Simulation summary

η-AuSn$_{4}$ (Ccce), -3.6% biaxial strain in the (100) plane, other dimensions held by DFT (PBE) -> density of states within about 0.2 eV of the Fermi level 0.407 states/eV per atom, energy relative to the unstrained cell 29.21 meV/atom, mean in-plane stress, positive in tension -5.589 GPa
In2GaAlO6 (Cm, monoclinic), under biaxial strain of -1% in the (001) plane by LAK -> mean electron effective mass 0.27 m_e